Computed values

Vacancy-mediated migration of Ta in ZrB2 (zirconium diboride) [P6/mmm] (on Zr's site, paired with a vacancy of Zr) was studied in PBEsol on r2SCAN geometries (remark: not checked against measurements; activation energies built on it missed their lab check), where its in-plane migration barrier, (001) plane equals 7.12 eV, its upper bound on the 3D migration barrier equals 8.57 eV and its E_saddle,max (solute hops) − E_min (solute–vacancy pair) equals 7.12 eV.

Within DFT-r2SCAN, diffusion of the pair of substitutional P and a vacancy on Ni sites along the Σ9 (221)[1-10] symmetric tilt grain boundary in CsCl-type NiAl (remark: not checked against measurements; a lower path may exist) is found to have an energy barrier to migration along [1-10] of 2.15 eV.

Ni_{i} diffusion in ZrSi2 (zirconium disilicide) [Cmcm] (axes c < a < b) was studied in DFT-r2SCAN (remark: not checked against measurements), where its in-plane migration barrier, (010) plane equals 3.11 eV, its upper bound on the 3D migration barrier equals 4.47 eV and its highest saddle-point energy along the Ni diffusion path relative to bulk Ni equals 2.00 eV.

Within PBEsol on r2SCAN geometries, Cr_{i} diffusion in WC (tungsten carbide) [P-6m2] (remark: not checked against measurements) is found to have an in-plane migration barrier, (001) plane of 2.50 eV, an upper bound on the 3D migration barrier of 3.73 eV and a highest saddle-point energy along the Cr diffusion path relative to bulk Cr of 10.17 eV.

Vacancy-mediated migration of Fe in AlTi2N [P6_3/mmc] (on Al's site, paired with a vacancy of Al) was studied in optB86b-vdW on r2SCAN geometries (remark: not checked against measurements; activation energies built on it missed their lab check), where its in-plane migration barrier, (001) plane equals 0.77 eV and its E_saddle,max (solute hops) − E_min (solute–vacancy pair) equals 0.66 eV.

Ir migration by the vacancy mechanism in Re [P63/mmc] (on Re's site, paired with a vacancy of Re) was studied in RPBE on r2SCAN geometries (remark: not checked against measurements), where its migration barrier in all three dimensions equals 2.26 eV, its E_saddle,max (solute hops) − E_min (solute–vacancy pair) equals 2.26 eV and its vacancy–solute binding energy, positive for attraction equals 0.04 eV.

Within DFT-r2SCAN, diffusion of the N vacancy along the Σ7 (21-30) twin boundary in WC-type TaN (remark: not checked against measurements) is found to have an energy barrier to migration along [0001] of 3.33 eV, an energy barrier to migration along [4-510] of 4.37 eV, a lowest-direction migration energy relative to bulk of -0.98 eV and a migration barrier in the easiest direction minus the bulk's, plus the segregation energy of -3.94 eV.

Vacancy-mediated Ge diffusion on the Si sublattice in 3C-silicon carbide (path: the lowest for long-range travel, charge -1) was studied in DFT-HSE06 (remark: a change of spin could lower the barrier; not checked against measurements), where its diffusion energy barrier equals 3.69 eV.

Vacancy-mediated migration of In in RhAl (rhodium aluminide) [Pm-3m] (on Al's site, paired with a vacancy of Al) was studied in PBEsol on r2SCAN geometries (remark: not checked against measurements; activation energies built on it missed their lab check), where its migration barrier in all three dimensions equals 2.19 eV and its E_saddle,max (solute hops) − E_min (solute–vacancy pair) equals 2.19 eV.

Ni migration by the interstitial mechanism in ZrSiO4 [I41/amd] (path: the lowest for long-range travel along one line, charge +2) was studied in DFT-r2SCAN (remark: not checked against measurements), where its diffusion energy barrier equals 0.78 eV and its activation volume for migration (positive when the barrier increases with pressure) equals 2.5 Å³.

diffusion of the interstitial O along the coincidence interface of IrAl(110) with O-terminated α-quartz SiO2(0001) (matched at 10:6 surface cells, rotated by 0°, SiO2 strained by 1.4% and -0.6%) was studied in DFT-r2SCAN (remark: this method missed its lab check; an idealized interface; metastable, as the host can rebuild around the defect), where its energy barrier to migration along [001] equals 1.70 eV, its energy barrier to migration along [1-10] equals 1.68 eV, its lowest-direction migration energy relative to bulk equals 1.43 eV and its migration barrier in the easiest direction minus the bulk's, plus the segregation energy equals -2.44 eV.

Within DFT-r2SCAN, vacancy-mediated migration of Ga in W2C (ditungsten carbide) [P-31m] (on W's site, paired with a vacancy of W) (remark: not checked against measurements; activation energies built on it missed their lab check) is found to have an activation energy for migration in the [001] direction of 3.27 eV, an upper bound on the 3D migration barrier of 3.63 eV and an E_saddle,max (solute hops) − E_min (solute–vacancy pair) of 2.75 eV.

Within DFT-PBEsol, diffusion of the interstitial H along the coincidence interface of C54 TiSi2(001) with Ti-terminated TiN(111) (matched at 7:19 surface cells, rotated by 4.2°, TiN strained by -3.1% and -3.6%, with a the shortest axis and c the longest) (remark: the same calculation in r2SCAN missed its lab check; an idealized interface; not relaxed in its magnetic state; the interface was relaxed in a higher electronic state) is found to have an energy barrier to migration along [110] of 1.11 eV, an activation energy for in-plane migration normal to [110] of 1.11 eV, a lowest-direction migration energy relative to bulk of 0.68 eV and a migration barrier in the easiest direction minus the bulk's, plus the segregation energy of -0.34 eV.

Ti_{i} diffusion in VN (vanadium nitride) [P-6m2] was studied in DFT-r2SCAN (remark: not checked against measurements; a lower path may be missing), where its in-plane migration barrier, (001) plane equals 1.04 eV, its highest saddle-point energy along the Ti diffusion path relative to bulk Ti equals 9.94 eV and its migration barrier for purely interstitial diffusion, without occupying a host lattice site equals 1.51 eV.

Within optB86b-vdW on r2SCAN geometries, Os_{i} diffusion in Nb4N3 [I4/mmm] (remark: not checked against measurements) is found to have an in-plane migration barrier, (001) plane of 2.89 eV, an upper bound on the 3D migration barrier of 3.73 eV and a highest saddle-point energy along the Os diffusion path relative to bulk Os of 8.99 eV.

Within PBEsol on r2SCAN geometries, Zn_{i} diffusion in IrSi (iridium monosilicide) [Pnma] (axes b < a < c) (remark: not checked against measurements) is found to have an activation energy for migration in the [010] direction of 0.27 eV, an in-plane migration barrier, (100) plane of 0.87 eV, a migration barrier in all three dimensions of 1.17 eV and a highest saddle-point energy along the Zn diffusion path relative to bulk Zn of 2.47 eV.

diffusion of the pair of substitutional Mo and a vacancy on Si sites along the (110) twin boundary in MnP-type NiSi was studied in DFT-PBEsol (remark: not checked against measurements; a path might leave an antisite behind), where its energy barrier to migration along [001] equals 2.02 eV, its energy barrier to migration along [1-10] equals 2.02 eV, its lowest-direction migration energy relative to bulk equals 0.65 eV and its migration barrier in the easiest direction minus the bulk's, plus the segregation energy equals -1.19 eV.

Within DFT-PBEsol, diffusion of the interstitial N along the coincidence interface of RuAl(110) with Ti(0001) (matched at 10:18 surface cells, rotated by 5.3°, Ti strained by -2.2% and -4.2%) (remark: the same calculation in r2SCAN missed its lab check; an idealized interface; the defect probably lies lower away from the interface) is found to have an energy barrier to migration along [001] of 0.85 eV, an energy barrier to migration along [1-10] of 0.85 eV, a lowest-direction migration energy relative to bulk of -0.95 eV and a migration barrier in the easiest direction minus the bulk's, plus the segregation energy of -3.42 eV.

Be_{i} diffusion in alpha-quartz germanium dioxide [P3_121] (path: the lowest for long-range travel along one line, charge +2) was studied in DFT-HSE06 (remark: not checked against measurements), where its diffusion energy barrier equals 0.48 eV, its activation volume for migration (positive when the barrier increases with pressure) equals 1.8 Å³, its slope of migration energy vs. tensile biaxial strain in the (001) plane equals -11 meV/%, its lower limit over orientations of the slope of hopping barrier versus tensile strain, uniaxial loading along [100] equals -12 meV/% and its highest change in migration barrier per unit tensile strain over all orientations, uniaxial stress along [100] equals 5 meV/%.

Ga migration by the vacancy mechanism in Al [Fm-3m] (on Al's site, paired with a vacancy of Al) was studied in PBEsol on r2SCAN geometries (remark: not checked against measurements), where its migration barrier in all three dimensions equals 0.64 eV, its E_saddle,max (solute hops) − E_min (solute–vacancy pair) equals 0.40 eV and its vacancy–solute binding energy, positive for attraction equals 0.07 eV.

Interstitial vanadium diffusion in MoC (molybdenum monocarbide) [P-6m2] was studied in RPBE on r2SCAN geometries (remark: not checked against measurements), where its in-plane migration barrier, (001) plane equals 1.63 eV, its upper bound on the 3D migration barrier equals 2.93 eV and its highest saddle-point energy along the V diffusion path relative to bulk V equals 7.96 eV.

Nb_{i} diffusion in MoSi2 (molybdenum disilicide) [I4/mmm] was studied in RPBE on r2SCAN geometries (remark: not checked against measurements), where its in-plane migration barrier, (001) plane equals 1.59 eV, its upper bound on the 3D migration barrier equals 3.26 eV, its energy cost of the true interstitial over the most stable form, where it replaces a host atom on its site equals 0.42 eV and its migration barrier for purely interstitial diffusion, without occupying a host lattice site equals 1.17 eV.

Si_{i} diffusion in TaTiN2 [I4_1/amd] (an ordered alloy) was studied in DFT-r2SCAN (remark: not checked against measurements; sensitive to the numerical settings), where its activation energy for migration in the [100] direction equals 1.51 eV, its migration barrier in all three dimensions equals 1.80 eV, its highest saddle-point energy along the Si diffusion path relative to bulk Si equals 9.43 eV and its migration barrier for purely interstitial diffusion, without occupying a host lattice site equals 1.17 eV.

Within DFT-PBEsol, diffusion of the substitutional Cu–V_Al complex along the [1-10]-axis Σ3 (112) symmetric tilt grain boundary of IrAl (CsCl type) (remark: not checked against measurements) is found to have an energy barrier to migration along [1-10] of 2.51 eV, an energy barrier to migration along [11-1] of 3.27 eV, a lowest-direction migration energy relative to bulk of -0.04 eV and a migration barrier in the easiest direction minus the bulk's, plus the segregation energy of 0.45 eV.

Si_{i} diffusion in GaAs (gallium arsenide) (path: the lowest for long-range travel, charge 0) was studied in DFT-HSE06, where its diffusion energy barrier equals 0.77 eV.

Within RPBE, vacancy-mediated Pt diffusion on the Ag sublattice in Ag (silver) (path: the lowest for long-range travel) is found to have a diffusion energy barrier of 1.07 eV.

Vacancy-mediated migration of Ca in Zr (zirconium) [P6_3/mmc] (on Zr's site, paired with a vacancy of Zr) was studied in optB86b-vdW on r2SCAN geometries (remark: not checked against measurements), where its migration barrier in all three dimensions equals 0.71 eV, its E_saddle,max (solute hops) − E_min (solute–vacancy pair) equals 0.19 eV and its vacancy–solute binding energy, positive for attraction equals 0.24 eV.

Within DFT-PBEsol, diffusion of the interstitial B in bulk tetragonal WSi2 (remark: the same calculation in r2SCAN missed its lab check) is found to have an energy barrier for migration of 1.54 eV.

Within DFT-r2SCAN, Rh_{i} diffusion in W (tungsten) [Pm-3n] (remark: not checked against measurements; activation energies built on it missed their lab check) is found to have a migration barrier in all three dimensions of 0.44 eV.

Within optB86b-vdW on r2SCAN geometries, Bi migration by the vacancy mechanism in Ti2CN [I41/amd] (an ordered alloy, on Ti's site, paired with a vacancy of Ti) (remark: not checked against measurements; activation energies built on it missed their lab check) is found to have a migration barrier in all three dimensions of 4.23 eV.

Vacancy-mediated migration of Hf in V2N (divanadium nitride) [P-31m] (on V's site, paired with a vacancy of V) was studied in optB86b-vdW on r2SCAN geometries (remark: not checked against measurements; activation energies built on it missed their lab check), where its migration barrier in all three dimensions equals 2.58 eV and its E_saddle,max (solute hops) − E_min (solute–vacancy pair) equals 1.95 eV.

Within DFT-r2SCAN, Co_{i} diffusion in cubic boron arsenide (path: the lowest for long-range travel, charge +1) (remark: not checked against measurements) is found to have a diffusion energy barrier of 1.92 eV, an activation volume for migration (positive when the barrier increases with pressure) of 3.9 Å³, a lowest slope of migration energy vs. tensile biaxial strain in the (001) plane among hop orientations of -63 meV/%, a dE_m/dε for in-plane biaxial strain, (001) plane (ε > 0 in tension, max. over orientations) of -47 meV/%, a lower limit over orientations of the slope of hopping barrier versus tensile strain, uniaxial loading along [110] of -71 meV/% and a highest change in migration barrier per unit tensile strain over all orientations, uniaxial stress along [110] of 24 meV/%.